{"compound": "Ta₂AlC (tantalum aluminum carbide)", "space_group": "P6₃/mmc, hexagonal", "system": "V_C–F complex, 3 Ta and 3 Al around the fluorine atom", "method": "r²SCAN", "d_min(F-Ta) [angstrom]": 2.11, "d_min(F-Al) [angstrom]": 2.42, "distance from F to the nearest occupied ideal Ta lattice site [angstrom]": 2.01, "distance from F to the nearest C vacancy [angstrom]": 2.2}
{"compound": "clean β-Ga₂O₃(010) slab", "system": "N atom (bonded to 2 C and Si, and to Ga of the surface; one of 2 alike) of intact adsorbed SiMe2(NMe2)2, θ = 0.73 nm⁻²", "method": "HSE06 ΔSCF on r²SCAN+rVV10 geometries", "remark": "its lab check passed, but had no case like this; the surface is metastable, as it has a lower form; at best metastable, as a reacted form is lower", "N 1s core-level binding energy (CLBE, from the surface's pre-adsorption vacuum level, aligned to one measured peak) [eV]": 406.13}